Computed values

C4Ge3Si3 (Imm2) | DFT-r2SCAN | calculated density 4.119 g/cm³ | mean NN distance 1.985 Å | a 2.964 Å | lattice parameter b 3.093 Å | length of lattice vector c 30.80 Å | C-site bond length averaged over the 4 nearest neighbours 1.864 Å
HfZrTi2Ta4Ge4 (Amm2), at 16 GPa | BEEF-vdW | V/N 16.5 Å^3/atom
NiSrCl₆ (R-3m, no. 166) | DFT (LDA) | formation energy -1.38 eV/atom
CuIrMg₄Ge₂ (P-6m2, no. 187) | DFT (LDA) | V/N 16.8 Å^3/atom